First-principles data

A Ga atom (bonded to 4 O; 2.70 Å from the defect) at interstitial H (charge -1; as H on metal; nearest metals Zn at 1.6 Å, Zn at 2.6 Å, Ga at 2.7 Å, Zn at 3.1 Å and In at 3.1 Å) in low-density non-crystalline InGaZnO4 (mass density 5.24 g/cm³) was studied in r²SCAN (remark: not checked against measurements; a learned potential made the glass; usually not the lowest form at this charge; without the cell's charged background, about 0.2 eV higher per unit of positive charge; with the core hole its sign may differ), where its initial-state Ga 1s binding-energy shift (relative to its element's mean in the defect-free film) equals 0.15 eV and its initial-state Ga 1s binding-energy shift (relative to the same atom without the defect) equals -0.12 eV.